Calculated properties

Mg2HfTiN4 (P2/m)
functional: r2SCAN
remark: doubtful
electron band mass: 0.44 mₑ

ordered Rb₀.₂₅K₀.₇₅BrF (Amm2, no. 38)
functional: r2SCAN
electron band mass: 1.22 mₑ

KInO₂ (P3̄m1, no. 164)
functional: mBJ
electron band mass: 0.44 mₑ

BaCd₂O₃ (Immm, no. 71)
functional: HLE17
electron band mass: 0.28 mₑ

Tl₂PbICl₃ (Cm, no. 8)
functional: AM05
electron band mass: 0.70 mₑ

Rb2NaNbO4 (I-42m)
functional: PBEsol
electron band mass: 0.61 mₑ

Pb2ScNbO6 (R-3)
functional: r2SCAN
electron band mass: 0.80 mₑ

Sc₂Te₃ (R3̄c, no. 167)
functional: mBJ
remark: doubtful
electron band mass: 0.93 mₑ

NaPSe₃ (C2/m, no. 12)
functional: PBEsol
remark: doubtful
electron band mass: 0.65 mₑ

PtTeO4 (I-4)
functional: PBEsol
electron band mass: 0.70 mₑ

YAgSeTe (R3̄m, no. 166)
functional: r2SCAN
remark: doubtful
electron band mass: 0.61 mₑ

BaGa₂Te₄ (Cccm, no. 66)
functional: r2SCAN+SOC
electron band mass: 0.27 mₑ

Ag3NbS2Te2 (C2)
functional: r2SCAN
remark: doubtful
electron band mass: 0.60 mₑ

ordered Al₀.₅Ga₀.₅SiO₃ (P31m, no. 157)
functional: LDA
electron band mass: 1.13 mₑ

ScYTa₂O₈ (P2, no. 3)
functional: HSE06
remark: doubtful
electron band mass: 1.78 mₑ

Ge₂As₂O (Cmc2₁, no. 36)
functional: PBEsol
electron band mass: 0.27 mₑ

KGeO₆I (P312, no. 149)
functional: r2SCAN+D3(BJ)
electron band mass: 0.63 mₑ

RbKScF₅ (Pmmm, no. 47)
functional: PBEsol
electron band mass: 0.59 mₑ

ordered Ba₀.₂₅Sr₀.₇₅HfO₃ (P4/mmm, no. 123)
functional: PBEsol
electron band mass: 0.47 mₑ

LiNa₂BiCl₆ (R3, no. 146)
functional: r2SCAN
remark: doubtful
electron band mass: 1.99 mₑ

LiCaYF6 (P3)
functional: r2SCAN
electron band mass: 1.01 mₑ

ZnSbSe₂S (P1̄, no. 2)
functional: HSE06+D3(BJ)
electron band mass: 0.15 mₑ

Sr₂AgP (R3̄m, no. 166)
functional: LAK
electron band mass: 0.31 mₑ

LiAgAl₂Te₂Se₂ (C2, no. 5)
functional: BEEF-vdW
electron band mass: 0.19 mₑ

AuGaS2 (R-3m)
functional: r2SCAN
electron band mass: 0.27 mₑ

Cu₂Bi₂O₂SSe (P4mm, no. 99)
functional: mTASK
electron band mass: 0.37 mₑ

ordered RhBiSe₀.₅S₀.₅ (P2₁, no. 4)
functional: PBEsol
remark: doubtful: the gap is so narrow that the bands may be inverted
electron band mass: 0.38 mₑ

MgCdZn2TeS3 (Cm)
functional: r2SCAN
electron band mass: 0.20 mₑ

Li₂BeSnTe₄ (I4̄, no. 82)
functional: rMGGAC
electron band mass: 0.51 mₑ

Ga₆N₅As (P31m, no. 157)
functional: mBJ
electron band mass: 0.21 mₑ

Ag₂Pb₂S₃ (C2/m, no. 12)
functional: rVV10
electron band mass: 0.30 mₑ

ordered In₀.₂₅Ga₀.₅Al₀.₂₅Sb (I4̄, no. 82)
functional: mTASK
electron band mass: 0.06 mₑ